Computed values

According to r²SCAN, BiCu8Ga7O16 [P1] has a volume of 12.3 A^3/atom.